Computed values

We ran GGA-PBEsol on intermetallic PdIr (R-3m) and found that its lattice constant a is 2.725 Å, its lattice constant c is 26.62 Å, its density is 17.38 g/cm³, its mean distance to the nearest neighbour is 2.690 Å, its shortest distance from Pd to its first shell of neighbours is 2.725 Å and its longest distance from Pd to its first shell of neighbours is 2.762 Å.